* gas-phase reaction Bi(OiPr)3 → Bi(OH)(OiPr)2 + propene: r2SCAN-D4//PBE0-D3(BJ) (remark: not checked against measurements) ΔH_rxn at 298 K 64.0 kJ mol⁻¹
* ligand redistribution BCl3(g) + AlI3(g) → BCl2I(g) + AlClI2(g): PW6B95-D3(BJ)//ωB97X-D3(BJ) (remark: not checked against measurements) Δ_rH(298 K) 19.7 kJ mol⁻¹
* the gas-phase reaction Si(NMe2)4 + H2O → Si(NMe2)3(OH) + HNMe2: ωB97M-V//PBE0-D3(BJ) (remark: not checked against measurements) ΔH_rxn at 298 K -39.9 kJ mol⁻¹, Gibbs energy change on reaction at 298 K and 1 bar -54 kJ mol⁻¹, Gibbs energy change on reaction at 500 K and 1 bar -63 kJ mol⁻¹, Gibbs energy change on reaction at 700 K and 1 bar -72 kJ mol⁻¹
* gas-phase reaction CH3C(CH2)NCH2 → CH3CCH2 + CH2N: r2SCAN+rVV10//PBE0-D3(BJ) (remark: not checked against measurements) Δ_rH(298 K) 327.6 kJ mol⁻¹